Computed values

LaSiBO5 (space group P31)
functional: r²SCAN
E_above_hull: 0.0 meV/atom
energy of cohesion: 6.87 eV atom⁻¹
theoretical density: 4.64 g cm⁻³

Zr₃GeN(100) surface (space group Cmcm, #63), Zr₃GeN-terminated, with Zr₃GeN beneath
functional: r²SCAN
surface energy σ: 2.23 J m⁻²

orthorhombic SiSe₂, Cr substitutional on Si (Cr_Si), under the most favorable growth conditions for the defect
functional: r2SCAN+rVV10 with HSE06 band edges
remark: further charges may be stable
formation energy (EF = Eg/2): 1.32 eV

Ca₂ZnO₃ (space group Cmc2₁, #36), Fe substitutional on Zn (Fe_Zn)
functional: r2SCAN with HSE06 band edges
remark: further charges may be stable
photoluminescence linewidth at 300 K for recombination of a valence-band hole with the defect in charge state 0: 0.66 eV

MgCN₂ (space group R3̄m, #166)
functional: r²SCAN
atomic volume: 10.9 Å³ per atom

orthorhombic As₂O₅, O vacancy (V_O), Wyckoff 4a, (x, y, z) = (0.1, 0.32, 0.54), μi fixed by the compound's decomposition products
functional: r2SCAN with HSE06 band edges
formation energy (EF = Eg/2): 0.84 eV

Ba₂Bi₂O₅(101̄) surface (space group P2₁/c, #14), BaO-terminated, with Bi beneath, from the bulk band edges
functional: HSE
ionisation energy: 4.50 eV

AlN (space group Fm3̄m, #225), S substitutional on N (S_N)
functional: r2SCAN with HSE06 band edges
photoluminescence linewidth at 300 K for recombination of a valence-band hole with the defect in charge state 0: 0.53 eV

argyrodite-type Ag₇AsS₆, neutral Ag vacancy (V_Ag), 12b position, fractional coordinates (0.01, 0.28, 0.01), silver-rich conditions
functional: r²SCAN
E_f: 0.90 eV

PbYb₂S₄(110) surface (space group Pnma, #62), terminated by S (out of Pb₂S₂), with Yb (out of YbS), half a layer of S, S (out of YbS), YbS, Pb₂S (out of Pb₂S₂) and YbS beneath
functional: r2SCAN+rVV10
work function φ: 4.94 eV

Ca₃Pt (space group Cmcm, #63)
functional: r2SCAN+rVV10
density of states at the Fermi level with spin-orbit coupling: 0.44 per eV per atom
cohesive energy with SOC: 3.64 eV atom⁻¹

laurite (RuS₂), Br substitutional on S (Br_S), under the most favorable growth conditions for the defect
functional: r2SCAN with HSE06 band edges
remark: further charges may be stable
formation energy (EF = Eg/2): 1.51 eV

double perovskite Ba₂ScTaO₆ (space group Fm3̄m, #225), Sc vacancy (V_Sc), under the most favorable growth conditions for the defect
functional: r2SCAN with HSE06 band edges
energy of formation for net charge 0 with the electron chemical potential at the VBM: 4.81 eV
energy of formation for net charge -3 with the electron chemical potential at the VBM: 7.66 eV

Cu₂Al₂Te₃S (space group C2, #5), antisite Cu on the Al sublattice (Cu_Al)
functional: r2SCAN+rVV10 with HSE06 band edges
remark: further charges may be stable
N_unpaired (q = 0): 2
N_unpaired (q = -1): 1
N_unpaired (q = -2): 0.00

LuBi₃O₆ (space group R3̄, #148), Co substitutional on Lu (Co_Lu), Wyckoff position 3a (0, 0, 0)
functional: r2SCAN with HSE06 band edges
remark: further charges may be stable; Its formation energy is below zero at every Fermi level, so either the crystal takes up this defect in bulk, or a competing phase that would limit it isn't listed
zero-phonon line energy E_ZPL for capture of an electron by the defect with charge +1: 2.62 eV
relaxation energy for electron capture in charge state +1: 0.54 eV
mean phonon energy of the q → q − 1 electron-capture transition with q = +1: 50 meV
lower bound on the Huang–Rhys factor S for electron capture in charge state +1: 10.9
classical ΔEb for nonradiative electron capture at charge +1: 1.99 eV
luminescence band maximum for radiative capture of an electron by the defect with charge +1: 2.08 eV

tetragonal SrTiO3 (space group I4/mcm), (001) surface, ending in TiO2 over SrO and, on the other side, ending in SrO over TiO2
functional: r²SCAN
averaged surface energy E_surf: 1.25 J m⁻²
height of occupied surface states above the valence-band maximum (VBM): 1.11 eV
bulk CBM minus lowest unoccupied surface-state energy: 0.19 eV
half the trace of the mean surface stress tensor (tensile positive): 1.8 N/m